{"compound": "H-passivated Si(111) (initially one H per top-layer Si) with HF added at a coverage of 3.5 nm⁻²", "system": "recoil ejection of SiH2F from the surface, kick along the outward normal to the group SiH2F as a whole, which has 1 Si-Si bond to the surface and whose Si lies 0.64 Å below the highest atom, 1.15 nm² cell at 0 K, one trajectory after a recoil of 4.737 eV", "method": "r²SCAN molecular dynamics", "force pulling the SiH2F fragment back toward the surface at 13.3 fs [eV/Å]": 1.99, "force pulling the SiH2F fragment back toward the surface at 26.8 fs [eV/Å]": 2.04, "force pulling the SiH2F fragment back toward the surface at 41.8 fs [eV/Å]": 1.88, "force pulling the SiH2F fragment back toward the surface at 61.3 fs [eV/Å]": 1.66, "force pulling the SiH2F fragment back toward the surface at 91.3 fs [eV/Å]": 0.98, "force pulling the SiH2F fragment back toward the surface at 139.3 fs [eV/Å]": 0.12}